*CH3CH + *O → *CH2CH + *OH on Ni(111) by harmonic transition-state theory on r2SCAN+rVV10//rev-vdW-DF2 (remark: the same calculation in rev-vdW-DF2 missed its lab check on barriers) -> log10 of the forward rate constant in s⁻¹ (200 °C, per site at unit coverages) 2.0, log10 of the forward rate constant in s⁻¹ (300 °C, per site at unit coverages) 3.9, log10 of the forward rate constant in s⁻¹ (400 °C, per site at unit coverages) 5.2, log10 of the backward rate constant in s⁻¹ (300 °C, per site at unit coverages) 3.0
isolated Pb atom on suspended single-layer h-BN containing a hexavacancy whose 6 edge atoms are each passivated by one H by rev-vdW-DF2 on r2SCAN+rVV10 geometries (remark: the same calculation in r2SCAN+rVV10 missed its lab check) -> binding energy (at its deepest site, against the free atom, positive if bound) 0.60 eV, energy relative to the free atom (at the transition state for passing through) 0.49 eV, energy relative to an adatom on the pristine sheet (at its deepest site) -0.11 eV, energy relative to an adatom on the pristine sheet (at the transition state for passing through) 0.97 eV